DFT results

Sc3SiTe2 (C2/m); r2SCAN+rVV10, with independent particles; k (film, λ = 365 nm): 1.71; thin-film refractive index (n) at λ = 365 nm: 2.76
CuHg2AlTe4 (Pmn21); r2SCAN; phononic thermal conductivity κph parallel to the crystallographic a axis at 300 K from the BTE at the r2SCAN level: 1.40 W/(m K); phonon thermal conductivity along b at 300 K from r²SCAN Boltzmann transport calculations: 0.90 W/(m K); phonon thermal conductivity along the c axis at 300 K from r2SCAN Boltzmann transport calculations: 1.07 W/(m K); Λ at κ_cum/κL = 0.5 (r2SCAN phonon BTE, 300 K): 64.8 nm; isotopically pure average lattice thermal conductivity at 300 K (r2SCAN, BTE): 1.13 W/(m K); 4ph scattering rate Γ_4ph normalised by the total rate for heat-carrying modes at 300 K (BTE with r2SCAN force constants): 27.0 %
Cu2Co(AsO4)2 (P-1); r2SCAN+U; max. atomic moment: 2.54 μB; volume magnetization μ0M: 0.00 T; energy gain of the FM state over the most stable alternative spin configuration: -17 meV per magnetic atom
ilmenite-type MnGeO3 (R-3); HSE06; calculated band gap: 3.5 eV
cupric molybdate-III (P-1); Boltzmann equation in r2SCAN+U (remark: without scattering by spins); ratio of maximum to minimum directional lattice thermal conductivity at 300 K from the Boltzmann transport equation with r2SCAN+U: 3.66; κ_lat along the lowest-conductivity axis (T = 300 K, BTE, r²SCAN+U): 2.26 W/(m K); directionally averaged κL at 300 K (BTE, r2SCAN+U): 5.76 W/(m K)
ε-Ag3Sn (Pmmn); r2SCAN; calculated band gap: 0.0 eV [lab value: band gap = 0 eV (a metal, no gap)]
defect chalcopyrite cadmium gallium sulfide; PBEsol, with the gap widened to HSE06's; electronic part of the relative permittivity after widening the bandgap to that of HSE06: 5.2; static dielectric constant with the band gap corrected to the HSE06 value: 8.6
bcc elemental tantalum; r2SCAN, for the best-conducting or the mean polarisation (remark: above a zero of ε1 at 2.14 eV that is too damped to count); ħω_p of the lowest plasmon (most conductive polarisation or polarisation average): 21.81 eV